{"compound": "Mg2Zn3S4Se", "space_group": "Cm", "method": "r2SCAN+D3(BJ)-ATM+SOC", "electron effective mass [electron masses]": 0.21}
{"compound": "cesium copper sulfide CsCuS", "space_group": "Cmcm", "method": "r2SCAN+SOC", "electron effective mass [electron masses]": 0.41}
{"compound": "lithium lutetium sulfide LiLuS2", "space_group": "I41/amd", "method": "MS0", "electron effective mass [electron masses]": 0.37}
{"compound": "ScAlCl6", "space_group": "R3", "method": "DFT-LDA", "electron effective mass [electron masses]": 1.94}
{"compound": "lithium cadmium gallium selenide LiCd2GaSe4", "space_group": "I-42m", "method": "DFT (PBEsol)", "electron effective mass [electron masses]": 0.13}
{"compound": "Mg2AgInS4", "space_group": "Cm", "method": "DFT (PBEsol)", "electron effective mass [electron masses]": 0.17}
{"compound": "gold vanadium selenide Au3VSe4", "space_group": "P-43m", "method": "HSE06 hybrid DFT", "electron effective mass [electron masses]": 1.25}
{"compound": "WMo2Se4Te2", "space_group": "Cm", "system": "2D sheet, 1-layer slab", "method": "DFT-LDA", "electron effective mass [electron masses]": 0.55}
{"compound": "CuNbO3", "space_group": "R-3", "method": "r2SCAN meta-GGA", "remark": "doubtful", "electron effective mass [electron masses]": 2.50}
{"compound": "LiTaCoAl intermetallic", "space_group": "F-43m", "method": "HISS", "remark": "doubtful", "electron effective mass [electron masses]": 3.10}
{"compound": "SrCu2SiS4", "space_group": "I-42m", "method": "DFT-LDA", "remark": "doubtful", "electron effective mass [electron masses]": 0.25}
{"compound": "H3CdSI3", "space_group": "P1", "method": "r2SCAN+rVV10", "electron effective mass [electron masses]": 0.31}
{"compound": "yttrium tantalum oxide YTaO4", "space_group": "I41/amd", "method": "r2SCAN meta-GGA", "electron effective mass [electron masses]": 0.63}
{"compound": "TlAu3O6", "space_group": "C2/m", "method": "rVV10", "electron effective mass [electron masses]": 1.67}
{"compound": "tantalum niobium oxide Ta5Nb3O12", "space_group": "P1", "method": "DFT (PBEsol)", "remark": "doubtful", "electron effective mass [electron masses]": 1.91}
{"compound": "SnGeSe2", "space_group": "P21/c", "system": "2D sheet, 2-layer stack", "method": "HISS", "electron effective mass [electron masses]": 0.24}